r2SCAN molecular dynamics run on initially bare Mo(110), then modified (added H: 3.6 per nm²), recoil ejection of H from the surface, kick along the outward normal to the H atom, which has 3 H-Mo bonds to the surface and is outermost, 0.84 nm² cell at 0 K, one trajectory after a recoil of 3.306 eV finished: greatest force pulling the H back = 1.96 eV/Å, rise of the H at the greatest force = 0.98 Å, angle of its flight from the normal (as the H comes clear) = 19 degrees, kinetic energy of its lateral motion (as the H comes clear) = 0.02 eV, kinetic energy of the slab (as the H comes clear) = 0.01 eV, largest displacement in the slab (as the H comes clear) = 0.05 Å